Computed values

compound	case	method	remark	dissociation energy at 0 K [eV]
gas-phase dissociation EtSH⁻ (in loosely held pieces) → C2H5⁻ + SH	parent molecule: ethanethiol	ωB97M-V//ωB97X-D3(BJ)	not checked against measurements; the ion is at best metastable	2.69
ZrCl2Br + Cl⁺ dissociation channel of isolated ZrCl3Br⁺	-	ωB97M-V//ωB97X-D3(BJ)	not checked against measurements	7.06
reaction SnOF⁺(g) → SnF⁺(g) + O(g)	-	ωB97M-V//ωB97X-D3(BJ)	not checked against measurements; a ground state's spin is unsure	0.44
the gas-phase dissociation TaMe2⁻ → TaMe + CH3⁻	-	ωB97M-V//ωB97X-D3(BJ)	not checked against measurements; a ground state's spin is unsure	3.45